Computed values

formula  space group  system  theory  theoretical minimum vertical band gap [eV]  lab value
TiSn3S3Se5  No. 6  nanosheet, number of layers: 2  HSEsol+SOC  0.873  -
In2S3  No. 44  -  HSE  1.956  In2S3 (β, tetragonal, spinel type, I41/amd): smallest direct gap 2.03 eV
CsAcS2  No. 166  (11-20)-oriented surface, 6.6 Å slab  r2SCAN+rVV10  2.169  -
Be2ZnSe3  Cc  -  DFT-LDA  2.748  -